According to HSEsol, Ge₂Sb₂Se₅ (Cm, no. 8) has a calculated E_gap of 0.2 eV.